Calculated properties

## AlIn2P2Sb in Imm2, -0.75% biaxial strain in the (100) plane
GGA-PBEsol results
energy relative to the unstrained structure: 1.140 meV atom⁻¹
average in-plane normal stress (+ tensile, − compressive): -0.926 GPa

## Mn3Ni3Sn2 in Amm2, -2.4% biaxial strain in the (001) plane
GGA-PBEsol results
length of lattice vector a: 4.100 angstrom
lattice constant b: 5.209 angstrom
cell length c: 9.572 angstrom
mass density: 9.395 g/cm3
average nearest-neighbor distance ⟨d_NN⟩: 2.495 angstrom
minimum distance from Ni to its nearest neighbors: 2.480 angstrom

## InB4AlSb6 in Cm
GGA-PBEsol results
electronic density of states near the Fermi level (within about 0.4 eV): 0.108 states/eV per atom

## C2NbZr in R-3m
SevenNet-l3i5 (machine-learned potential) results
cell volume per atom: 12.2 Å³ per atom

## CaHfNi4Si4 in C2/m
GGA-PBEsol results
minimum distance from Ni to its nearest neighbors: 2.223 angstrom
longest Ni–neighbour distance in the first coordination sphere: 2.322 angstrom

## InGaAl2N4 in Cm
r²SCAN+rVV10 results
remark: doubtful: it includes the strain energy of another functional's geometry
formation enthalpy: -1.01 eV atom⁻¹

## ordered MoS0.25Se1.75 in Pm, -0.75% biaxial strain in the (001) plane
rev-vdW-DF2 results
orientationally averaged effective hole mass (harmonic average): 1.048 m_e
energy relative to the unstrained structure: 1.706 meV atom⁻¹
average in-plane normal stress (+ tensile, − compressive): -1.688 GPa

## cubic gallium arsenide
HSE results
calculated bandgap: 0.74 eV
expt.: band gap 1.42 eV (sphalerite, 298 K)